Simulation summary

a P4mm PbTiO3(001) ferroelectric capacitor with RuO2-terminated SrRuO3(001) top and bottom electrodes in short circuit (17 cation planes with PbO outermost, ε_biaxial = -3%, SrRuO3 (Pm-3m perovskite) strained to the film's in-plane cell, sharp-interface monodomain model) was studied in RPBE on r2SCAN+rVV10 geometries (remark: not checked against measurements; sensitive to spin; carriers spilled into the film in r2SCAN+rVV10, so barriers and fields reflect a pinned band edge, not the interface), where its through-thickness electric field in the film (positive along P, negative against it) equals -5.0 MV/cm.
Within RPBE on r2SCAN+rVV10 geometries, a shorted capacitor of tetragonal (P4mm) BaTiO3 (001) between Rh(001) electrodes (17 cation planes thick, ending in TiO2, fcc Rh strained to fit the film, abrupt single-domain model) (remark: not checked against measurements; carriers spilled into the film in r2SCAN+rVV10, so barriers and fields reflect a pinned band edge, not the interface) is found to have a through-thickness electric field in the film (positive along P, negative against it) of -1.7 MV/cm.
the short-circuited VN(111)/Pca2_1-Hf0.5Zr0.5O2(001)/VN(111) heterostructure with each electrode terminated by its N plane (8-cation-layer ordered-alloy film, NaCl-type VN coherently strained to it, single domain, atomically abrupt interfaces, cubic fluorite as the polarization reference) was studied in RPBE on r2SCAN+rVV10 geometries (remark: not checked against measurements; an electrode reconstructed; sensitive to spin), where its through-thickness electric field in the film (positive along P, negative against it) equals 5.5 MV/cm.
tetragonal (P4mm) PbTiO3(001) sandwiched between short-circuited Pt(001) electrodes (17 cation planes thick, ending in TiO2, fcc Pt strained to fit the film, abrupt single-domain model, with Nb in place of all the outermost cations at its top interface, polarized toward the top interface) was studied in r2SCAN+rVV10 (remark: not checked against measurements), where its through-thickness electric field in the film (positive along P, negative against it) equals -0.4 MV/cm.
a zero-bias MIM junction of FE Hf0.5Zr0.5O2(111) (Pca2_1) with Ru(0001) on both sides (6 cation planes thick, ordered alloy, hcp Ru strained to fit the film, abrupt single-domain model, polarization counted from cubic fluorite, with 1/2 O added and 1/2 H added for each outermost cation at its top interface, polarized toward the top interface) was studied in PBEsol on r2SCAN+rVV10 geometries (remark: not checked against measurements; the film became distorted at an interface), where its through-thickness electric field in the film (positive along P, negative against it) equals 3.9 MV/cm.
a shorted capacitor of polar (Pca21) Hf0.5Zr0.5O2 (111) between Ir(111) electrodes (6 cation planes thick, ordered alloy, fcc Ir strained to fit the film, abrupt single-domain model, polarization counted from cubic fluorite) was studied in TASK on r2SCAN+rVV10 geometries (remark: not checked against measurements), where its through-thickness electric field in the film (positive along P, negative against it) equals 1.0 MV/cm.
Within RPBE on r2SCAN+rVV10 geometries, tetragonal (P4mm) PbZr0.5Ti0.5O3(001) sandwiched between short-circuited Pt(001) electrodes (17 cation planes thick, ending in (Zr,Ti)O2, ordered alloy, fcc Pt strained to fit the film, abrupt single-domain model) (remark: not checked against measurements) is found to have a through-thickness electric field in the film (positive along P, negative against it) of -1.2 MV/cm.
the short-circuited MoN(0001)/Pca2_1-Hf0.5Zr0.5O2(001)/MoN(0001) heterostructure with each electrode terminated by its N plane (8 cation planes in the ordered alloy film, lattice mismatch taken up by straining the NiAs-type MoN, sharp-interface monodomain model, polarization relative to the cubic fluorite parent) was studied in r2SCAN+rVV10 (remark: not checked against measurements; the electrode is strained by up to 8.1%; an electrode reconstructed), where its through-thickness electric field in the film (positive along P, negative against it) equals 2.0 MV/cm.